| Formula | Symmetry | System | Theory | Remark | Result |
|---|---|---|---|---|---|
| HfTe3 | P21/m | I_Te (site 1 of 3), 1/24 substitution | HSE06+D3(BJ) | - | density of states within about 0.4 eV of the Fermi energy 0.221 states/eV per atom |
| AgInSn | F-43m | - | r²SCAN | doubtful | density of states within about 0.4 eV of the Fermi energy 0.319 states/eV per atom |
| CoNi3Mn4 | Im-3m | - | r²SCAN | - | density of states within about 0.4 eV of the Fermi energy 0.270 states/eV per atom; spin polarisation in the vicinity of the Fermi level 12.11 %; maximum local spin moment 3.687 Bohr magnetons |
| Zr2AgIn | P4/mmm | - | v2-sregTM | - | density of states within about 0.4 eV of the Fermi energy 0.816 states/eV per atom |